Simulation summary

Compound & Space group & Functional & Remark & Calculated electronic band gap [eV] \\
\hline
La$_{7}$PN$_{5}$ & Cmcm, No. 63 & HSE06 & - & 0.00 \\
AgLaOSe & P4/nmm, No. 129 & r2SCAN & - & 1.67 \\
Y2Rh5AlB2 & P4/mbm & r2SCAN & - & 0.00 \\
MnP$_{4}$O$_{11}$ & P2$_{1}$/c, No. 14 & r2SCAN+U & - & 4.53 \\
PuPa$_{2}$Rb$_{3}$Te$_{6}$ & C2/m, No. 12 & HSE06 & - & 0.00 \\
HfRhPdPt & Pmmm & r2SCAN & - & 0.00 \\
LaLiOSe & P4/nmm, No. 129 & HSE06 & - & 3.70 \\
ScPmK$_{2}$Se$_{4}$ & P2/m, No. 10 & HSE06 & 4f levels left out & 2.37 \\
PaK$_{2}$Te$_{3}$ & C2/m, No. 12 & r2SCAN+rVV10 & - & 0.93 \\
Th2NpN5 & C2/c & HSE06 & - & 1.91 \\
BiSr$_{4}$AsO & I4mm, No. 107 & HSE06 & - & 1.66 \\
DySrRbCl$_{6}$ & P$\bar{3}$1c, No. 163 & HSE06 & 4f levels left out & 6.93 \\
CuK$_{3}$S$_{2}$ & R$\bar{3}$c, No. 167 & HSE06 & - & 3.38 \\
AuScOSe & P2221 & HSE06 & - & 2.16 \\
Sn$_{3}$PdLa$_{4}$ & Pmm2, No. 25 & HSE06 & - & 0.00 \\
LuRaF$_{5}$ & C2/c, No. 15 & HSE06 & - & 9.01 \\